DFT results

When substitutional Co on the B site (CoB) in h-boron nitride in P6_3/mmc, #194 (1 in 24) is calculated with rVV10, the theoretical gap between filled and empty levels is 0.000 eV.
We ran GGA-PBEsol on Zn3Zr2 in Fdd2, #43 and found that its volume is 17.2 Å³ per atom.
We ran PBEsol+D3 on substitutional Pb on the Ga site (PbGa) in As2GaK2Li in Cmce, #64 (1 in 4) (remark: doubtful: the moment doesn't fit the electron count, so bands are partly filled on this k-mesh) and found that its net spin moment of the cell is 0.581 μB and its largest spin moment on one atom is 0.049 μB.
We ran r2SCAN meta-GGA on the neutral Hf vacancy (VHf) in HfSbTi in P4/nmm, #129 (24-atom cell) and found that its mean outward shift of the defect site's first shell of neighbours is -0.107 Å and its largest shift of a host atom is 0.117 Å.